1. TeSe2 (P-3m1, trigonal), orbitals: Se Te: r²SCAN+D4 share of Se p at the bottom of a free layer's empty states 31 %, share of Te s at the bottom of a free layer's empty states 0.00 %, share of Te p at the bottom of a free layer's empty states 55 %